Simulation summary

ordered Mg₀.₅Zn₀.₅Se (space group P4̄m2, no. 115), P(Zn), atomically ordered alloy by G₀W₀@r²SCAN + r²SCAN+rVV10 relaxation energies (remark: a charge may not be stable; an unsure finite-size correction; the host's gap may be too narrow; not converged with the cell's size; not checked against measurements) -> E(3+/2+) - E_VBM 0.68 eV
alpha-aluminium oxide (space group R3̄c, no. 167), Taᵢ, spin magnetic moments of 1 and 2 μB in charge states 0 and -1, respectively, metastable in charge state 0 by HISS (remark: one charge is never the lowest (negative U); the spin is unsure; this method missed its lab check) -> E(0/1−) - E_VBM 8.01 eV, E_CBM - E(0/1−) 1.44 eV
ordered In₀.₂₅Al₀.₇₅As (space group P4̄3m, no. 215), Li(In), atomically ordered alloy by HSE06 (remark: not converged with the cell's size; may be too deep) -> E(0/1−) - E_VBM 0.25 eV, E_CBM - E(0/1−) 1.90 eV, E(1−/2−) - E_VBM 0.56 eV, E_CBM - E(1−/2−) 1.59 eV
lead zirconate titanate 50/50 (space group R3m, no. 160), Ir(Ti) by r²SCAN with HSE06 band edges (remark: spin-orbit coupling matters here, and is left out; less sure for a partly filled d or f shell; the host's gap is unsure) -> E(2+/1+) - E_VBM 1.15 eV, E_CBM - E(2+/1+) 2.73 eV, E(1+/0) - E_VBM 1.48 eV, E_CBM - E(1+/0) 2.40 eV, E(0/1−) - E_VBM 1.81 eV, E_CBM - E(0/1−) 2.07 eV
rutile germanium oxide, v(Ge), total magnetic moment 2 μB for q = 0 and 1 μB for q = -1 by r2SCAN (remark: the same atoms are lower as another defect; the spin is unsure; this method missed its lab check) -> E(0/1−) - E_VBM 0.88 eV, E_CBM - E(0/1−) 1.62 eV
WO3 (space group P21/c), Sr on W's site by r²SCAN with HSE06 band edges (remark: the host's gap is unsure; the carriers probably lie mostly on the host's atoms) -> E(2−/4−) - E_VBM 1.96 eV, E_CBM - E(2−/4−) 1.15 eV
In atom inserted into amorphous Ta₃N₅, average of the lowest-energy sites of the cells by r2SCAN (remark: not checked against measurements; a learned potential made the glass; charge or spin leaves the guest in some cells; a charge between them is left out, as it didn't stay on the guest) -> E(3+/1+) - E_VBM 1.34 eV
CuAu-I ordered In₀.₅Ga₀.₅As (space group P4̄m2, no. 115), Zn(Ga)–v(As), ordered phase of the alloy, minimum-energy defect configuration at each q by DD-r²SCAN (remark: one charge would lose its carrier to a band; not checked against measurements) -> E(2+/0) - E_VBM -0.05 eV, dε(+2/0)/dP, referenced to the VBM -108 meV/GPa, pressure coefficient of the (+2/0) transition level relative to the conduction band, as depth below the CBM 207 meV/GPa